Simulation summary

When a (001) slab of monoclinic Ba₃GeP₈F₄₈ [C2] is calculated with r2SCAN+rVV10, the γ_surf is 0.19 J/m^2.

We ran r2SCAN+rVV10 on orthorhombic Mo₂TaTe₅I [Pmmn] and found that its modulus of rigidity (G) is 29 GPa and its modulus of elasticity in tension is 70 GPa.

When orthorhombic AlZn₆AgTe₂S₆ [Fmm2] is calculated with r²SCAN, the atomic volume is 22.2 Å3/atom.

When KAg3Ru2(SO4)6 [P-1] is calculated with r²SCAN, the formation energy from the elements is -1.22 eV per atom.

When a (101̄) slab of monoclinic La₃GeTe₂ [C2/m] is calculated with r2SCAN+rVV10, the workfunction is 3.04 eV.

We ran HSE06+D3 on orthorhombic ordered BeTe₀.₅Se₀.₅ [Pna2₁] and found that its formation energy from the elements is -0.66 eV per atom.

When orthorhombic BeZnS₂ [Pmn2₁] is calculated with HSE06, the calculated lowest direct bandgap is 4.50 eV.

When Co21Ge2C6 [Fm-3m] is calculated with PBEsol, the modulus of rigidity (G) is 116 GPa and the modulus of elasticity in tension is 308 GPa.

We ran r2SCAN+rVV10 on monoclinic Cd₅K₁₀OTe₉ [C2/m] and found that its calculated energy band gap is 2.12 eV.

When cubic YB₃C₃ [Pm3̄n] is calculated with HSE06, the magnetic moment is 0.00 μB/atom.

When Rb2WSe4 [Pnma] is calculated with HSE06, the formation energy from the elements is -0.90 eV per atom.

When hexagonal ZnNi₄Y [P6̄m2] is calculated with r²SCAN, the calculated energy band gap is 0.00 eV.